{"compound": "Y in place of Hf at the 180° domain wall on (100) in polar orthorhombic (Pca21) Hf0.5Zr0.5O2", "system": "with the tetragonal pattern kept and the polar layers in register, cations ordered in planes that alternate along c, charge -1, defect at (0, 0, 0) of the non-polar parent's cell, one defect per 51 Å² of wall", "method": "LDA on r²SCAN+rVV10 geometries", "remark": "not checked against measurements; the two domains differ here, though by symmetry they shouldn't; uncorrected for its images' field, which can attract the wall", "size of its energy difference between the two domains [eV]": 0.027}
{"compound": "aqueous [Cu(C2H3O2)2(H2O)3]", "system": "square pyramidal, doublet, ligand bound by 2 carboxyl O; ligand, in any protonation state: acetate", "method": "B3LYP-D4/C-PCM with no outer waters", "highest harmonic wavenumber [cm-1]": 3839}
{"compound": "SiO2-covered Si(001) (model #3)", "system": "mean line of the regular Si atoms inside the Si in a stack", "method": "r²SCAN ΔSCF on HSE06 geometries", "remark": "one small model of the interface", "core-level Si 2p binding energy (from the valence band maximum of Si, calibrated to one measured line) [eV]": 99.28}
{"compound": "InGaZnO4 (amorphous, quench rate = 270 K/ps)", "system": "O atom (bonded to 2 Ga and 1 Zn; to 2 Ga and 2 Zn without the defect; 2.37 Å from the defect) at an O vacancy (charge +2; the missing O was bonded to 2 Ga and 1 Zn; nearest metals Ga at 2.1 Å, Ga at 2.7 Å, Zn at 2.7 Å, Ga at 3.4 Å and Zn at 3.9 Å)", "method": "DFT (r2SCAN)", "remark": "such values missed their lab check; a learned potential made the glass; the sign means little, as η is near 1", "quadrupole coupling C_Q of ¹⁷O [MHz]": -5.00, "field-gradient asymmetry η": 1}
{"compound": "gaseous TiCl", "system": "name: titanium monochloride", "method": "ωB97X-D3(BJ)", "Hirshfeld charge on the Ti atom [e]": 0.31, "Hirshfeld charge on the Cl atom [e]": -0.31, "Hirshfeld spin population on the Ti atom": 2.94, "Hirshfeld spin population on the Cl atom": 0.06}
{"compound": "amorphous Al2O3 with 7.2 OH/nm²", "system": "WF6 adsorbed on a full inhibitor layer of aniline (bound by aniline + OH* → C6H6N* + H2O; 4.5 per nm²), 10 Pa gas pressure, 1.11 nm² cell", "method": "transition-state theory on r²SCAN+rVV10", "remark": "not checked against measurements; one patch of a glass that a learned potential made; the slab has a lower form; with estimated vibrations", "log10 of the equilibrium fractional coverage by the intact molecule, ignoring reactions (400 °C)": -10.2}
{"compound": "amorphous Ta2O5 with 4.7 OH/nm²", "system": "reaction [C4H9S]* + Hf(NMe2)4 → NMe2* + [C4H9S]Hf(NMe2)3 (Hf(NMe2)4 = tetrakis(dimethylamido)hafnium) at a full inhibitor layer of butanethiol (bound by BuSH + OH* → C4H9S* + H2O; 3.1 per nm²), 10 Pa gas pressure, 1.27 nm² cell", "method": "transition-state theory on ωB97M-V//r²SCAN+rVV10", "remark": "not checked against measurements; no saddle was found; one patch of a glass that a learned potential made; the adsorbed product is only the whole precursor, with a bridging ligand; the products lie above the transition state; the slab has a lower form; with estimated vibrations", "log10 of the net rate per site in s⁻¹, ignoring competing reactions (150 °C)": 3.9, "log10 of the net rate per site in s⁻¹, ignoring competing reactions (250 °C)": 3.8, "log10 of the net rate per site in s⁻¹, ignoring competing reactions (350 °C)": 3.7}
{"compound": "MFM capacitor at 0 V (ferroelectric: Pca21 ZrO2 (001), both electrodes: Ni-terminated NiSi2 (001))", "system": "ferroelectric: 8 cation layers, single domain, electrodes: fluorite-type NiSi2 strained to the ferroelectric, interfaces: abrupt, polarization reference: cubic fluorite", "method": "HSE06 band edges on the r²SCAN+rVV10 line-up", "remark": "this method missed its lab check; the electrode is strained by up to 5.8%", "electron barrier (interface that the polarization points away from) [eV]": 2.81, "electron barrier (interface that the polarization points toward) [eV]": 2.94, "hole barrier (interface that the polarization points away from) [eV]": 2.71, "hole barrier (interface that the polarization points toward) [eV]": 2.58}
{"compound": "gaseous W(PF3)2⁺", "system": "quartet, cation of: bis(trifluorophosphine)tungsten", "method": "PBE0-D3(BJ)//ωB97X-D3(BJ)", "remark": "a ground state's spin is unsure", "electronic energy of the sextet relative to the quartet [eV]": 0.10}
{"compound": "C-doped Janus 2H-WSSe monolayer, C on the S sublattice, free-standing", "method": "r²SCAN+rVV10", "remark": "such values missed their lab check", "transition level above valence band (+1/0) [eV]": -0.29, "transition level below conduction band (+1/0) [eV]": 2.14, "transition level relative to the vacuum level (+1/0) [eV]": -5.96, "transition level above valence band (0/-1) [eV]": 1.23, "transition level below conduction band (0/-1) [eV]": 0.62, "transition level relative to the vacuum level (0/-1) [eV]": -4.43}
{"compound": "indium arsenide InAs", "space_group": "F-43m, No. 216", "system": "Te solute atom at an As lattice site, coherent TB on (111),, rotation-type twin, total supercell charge +1", "method": "HSE06 on r²SCAN geometries", "remark": "not checked against measurements", "segregation energy (on the site nearest the fault plane, negative if bound, from the side of the polar fault on which the guest's energy is lower) [eV]": -0.010}
{"compound": "fluorosilicate glass (SiOF) with 7% F (modelled as Si36F8O68)", "system": "reaction Si-F + H2O → Si-OH + HF of one molecule with one Si-F bond, at one 1.58 Å bond picked as typical, with the attacked Si bonded to F at 1.58, O at 1.60, O at 1.62 and O at 1.62 Å, and the leaving F to 1 Si", "method": "r²SCAN+rVV10", "remark": "this method missed its lab check on reaction energies; the glass is a bond-switching model", "free energy of reaction (each gas at 1 bar, with the by-product removed to the gas, 25 °C) [eV]": 0.34, "free energy of reaction (each gas at 1 bar, with the by-product removed to the gas, 400 °C) [eV]": 0.35, "free energy of reaction (each gas at 1 bar, with the by-product removed to the gas, 900 °C) [eV]": 0.35}
{"compound": "otherwise H-covered Si(110)", "system": "gain peak (mostly the Si-H stretch of SiH bonded to three Si) in the infrared difference spectrum (after less before, reacting groups only, field normal to the surface, 20 cm-1 line width) of the step Si2H6(g) → SiH3* + SiH3* (at two bonded surface atoms (bare Ge and bare Ge)), 1.3 nm² cell", "method": "r²SCAN+rVV10", "remark": "not checked against measurements; this method's intensities are noisy on Si and Ge, and weak ones by twofold or more; the product may have lower forms", "infrared intensity gained (per cell, as that of one line of the same height) [km/mol]": 12}
{"compound": "Cu(111) (clean surface)", "system": "reaction MoCl5 → MoCl5* (between the inhibitors) at a full inhibitor layer of acetic acid (bound by AcOH → C2H3O2* + ½ H2; 6.7 per nm²), less one molecule per cell,, 1.48 nm² supercell", "method": "optB88-vdW//r²SCAN+rVV10", "remark": "not checked against measurements; the inhibitors move aside, over an unknown barrier", "reaction energy (from the separated reactants to the adsorbed products) [eV]": -1.77}
{"compound": "the gas-phase dissociative ionization e⁻ + GeOBr → GeBr + O⁺ + 2 e⁻", "method": "PBE0-D3(BJ)//ωB97X-D3(BJ)", "remark": "not checked against measurements", "thermochemical threshold energy at 0 K [eV]": 17.84}
{"compound": "Ru_2/ZnO(10-10) (wurtzite, bare surface)", "system": "most stable configuration found, no reaction with the surface", "method": "r²SCAN+rVV10", "remark": "this method missed its lab check; rests on an intact structure that is metastable against reacting with the surface", "binding energy per atom against isolated adatoms (positive if bound) [eV]": 1.08, "energy to detach one atom as an isolated adatom [eV]": 2.17, "energy per atom relative to the bulk metal [eV]": 3.24, "binding energy per atom against free atoms (positive if bound) [eV]": 3.43}
{"compound": "surface reaction Mo(HI)N(ads) → MoN(ads) + HI(ads) on Mo/N-terminated β-Mo2N(001)", "method": "harmonic transition-state theory on optB88-vdW//rev-vdW-DF2", "remark": "the same calculation in rev-vdW-DF2 missed its lab check on barriers", "log10 of the forward rate constant in s⁻¹ (200 °C)": 9.3, "log10 of the forward rate constant in s⁻¹ (300 °C)": 9.9, "log10 of the forward rate constant in s⁻¹ (400 °C)": 10.4, "log10 of the backward rate constant in s⁻¹ (300 °C, per site at unit coverages)": 11.3}
{"compound": "Mo", "space_group": "Im-3m, No. 229", "system": "impurity-diffusion jump of one platinum atom into a neighboring molybdenum vacancy, jump vector (0.5, 0.5, 0.5) in fractional coordinates, jump length 2.73 Å", "method": "PBEsol + a wind-force scattering model", "remark": "the same calculation in r2SCAN missed its lab check; its sign is often wrong in transition metals", "electron-wind coefficient K, the wind's effective charge times the resistivity (negative if pushed along the electron flow) (current along the jump) [μΩ cm]": -165}
{"compound": "subsurface boron occupying an interstitial position in Al-terminated Al3Ta(110)", "system": "1.4 boron atoms per nm², in the most stable of the sites lying 2.15 to 5 Å under the surface", "method": "r²SCAN+rVV10 on rescaled rev-vdW-DF2 geometries", "remark": "the same calculation in rev-vdW-DF2 missed its lab check on pure metals", "absorption energy (B taken from gaseous BH3 minus 3/2 H2, negative if exothermic) [eV]": 0.42, "energy relative to B on the surface [eV]": -0.30}
{"compound": "bare TiN(100)", "system": "C atom (in C3H7Cl2Si; bonded to 3 H and C) of reacted Si(nPr)Cl3 (split into C3H7Cl2Si (on Ti) and Cl (on Ti)), coverage 0.86 per nm²", "method": "r²SCAN ΔSCF on r²SCAN+rVV10 geometries", "remark": "not checked against measurements; other products may be lower", "core-level C 1s binding-energy shift (relative to C bonded to 3 H and C in gaseous Si(nPr)Cl3, after adding the adsorbate-free surface's work function) [eV]": -2.70, "initial-state part of the C 1s shift (relative to C bonded to 3 H and C in gaseous Si(nPr)Cl3, after adding the adsorbate-free surface's work function) [eV]": -0.87, "final-state (screening) part of the C 1s shift (relative to C bonded to 3 H and C in gaseous Si(nPr)Cl3, after adding the adsorbate-free surface's work function) [eV]": -1.83}
{"compound": "La-doped layered hexagonal AlN (25% of cation sites, layers held flat)", "system": "cell and ions relaxed to zero stress, single Al36La12N48 SQS cell", "method": "DFT (r2SCAN)", "remark": "not checked against measurements", "lattice constant a [Å]": 3.508, "lattice constant c [Å]": 4.741}
{"compound": "parallel-stacked HfS2 (top)/ZrS2 (bottom) bilayer in the AbC AbC configuration", "system": "bottom-up stacking notation, uppercase anions, strained into a commensurate 1×1 cell", "method": "optB86b-vdW", "remark": "not checked against measurements", "electrostatic potential step (vacuum above minus below) [mV]": 34.9, "interlayer shear mode of rigid layers [cm-1]": 19.2, "interlayer breathing mode of rigid layers [cm-1]": 37.0}
{"compound": "fluorinated monoclinic HfO2(-111), with 18.3 F per nm²", "system": "N atom (bonded to 2 H and C, and to Hf of the surface; donating 2 H bonds to F) of intact adsorbed aniline, coverage 0.76 per nm²", "method": "r²SCAN ΔSCF on r²SCAN+rVV10 geometries", "remark": "its lab check passed, but had no case like this; the surface is metastable, as it has a lower form; a bond of the surface opens", "core-level N 1s binding energy (from the vacuum level of the adsorbate-free surface, calibrated to one measured line) [eV]": 406.84}
{"compound": "Cu2O(100) with 5.6 bridging OH per nm² (a model of copper's native oxide)", "system": "reaction Mo(MeCp)(CO)2(NO) → Mo(CO)2(NO)* + MeCp* (Mo(MeCp)(CO)2(NO) = dicarbonyl(methylcyclopentadienyl)(nitrosyl)molybdenum), 1.43 nm² cell", "method": "rev-vdW-DF2//r²SCAN+rVV10", "remark": "r2SCAN+rVV10 missed its lab check on barriers", "activation barrier (from the adsorbed state) [eV]": 1.93, "transition-state energy (relative to the separated reactants) [eV]": 1.21}